compound; system; theory; remark; result
a-InGaZnO4 with OH coverage of 6.9 nm⁻²; "C atom (in C2H5Zn; bonded to 2 H, C and Zn) of the adsorbed product of the step O-H* + ZnEt2 → O-ZnEt* + C2H6, adsorbate coverage of 0.86 per nm²"; HSE06 ΔSCF on r²SCAN+rVV10 geometries; "not checked against measurements; one small patch, and a learned potential made the glass; the surface is metastable, as it has a lower form; the product may have lower forms"; core-level C 1s binding-energy shift (relative to C bonded to 2 H, C and Zn in gaseous ZnEt2) -0.78 eV
SiMe3(NMe2) adsorbed on α-quartz SiO2(0001) with 9.7 geminal silanols per nm²; undissociated, 0.70 molecules/nm²; r²SCAN+rVV10; this method missed its lab check; ΔE_ads (negative means binding) -0.81 eV
amorphous ternary oxide containing gallium and zinc in a mole ratio of 1 to 5; "O atom (bonded to 1 Ga and 2 Zn; 2.78 Å from the defect) at interstitial H (charge -1; as H on metal; nearest metals Ga at 1.6 Å, Zn at 2.0 Å, Zn at 2.8 Å, Zn at 2.9 Å and Zn at 3.1 Å)"; DFT (r2SCAN); "not checked against measurements; a learned potential made the glass; usually not the lowest form at this charge; includes a lasting rearrangement of the glass; without the cell's charged background, about 0.2 eV higher per unit of positive charge; with the core hole its sign may differ"; "initial-state O 1s core-level shift (CLS) from the mean O binding energy in the defect-free film -0.24 eV; initial-state ΔBE(O 1s) vs. the same atom without the defect -0.12 eV"